orthorhombic MgInSn3 (Ama2) | r2SCAN meta-GGA | imaginary dielectric function ε2 (interband only) at 3 eV 16 | imaginary dielectric function ε2 (interband only) at 5 eV 4.1
tetragonal MgAg5Al2 (I4/mmm) | r2SCAN meta-GGA | imaginary dielectric function ε2 (interband only) at 3 eV 12 | imaginary dielectric function ε2 (interband only) at 5 eV 3.0
La2RuGe (P21/m) | r2SCAN meta-GGA | imaginary dielectric function ε2 (interband only) at 0.5 eV 76 | imaginary dielectric function ε2 (interband only) at 0.75 eV 49 | imaginary dielectric function ε2 (interband only) at 1 eV 38 | imaginary dielectric function ε2 (interband only) at 1.25 eV 29 | imaginary dielectric function ε2 (interband only) at 1.5 eV 23 | imaginary dielectric function ε2 (interband only) at 2 eV 18
Y2Cu3Au (Fmmm) | r2SCAN meta-GGA | imaginary dielectric function ε2 (interband only) at 0.5 eV 79 | imaginary dielectric function ε2 (interband only) at 0.75 eV 55 | imaginary dielectric function ε2 (interband only) at 1 eV 42 | imaginary dielectric function ε2 (interband only) at 1.25 eV 25 | imaginary dielectric function ε2 (interband only) at 1.5 eV 19 | imaginary dielectric function ε2 (interband only) at 2 eV 7.9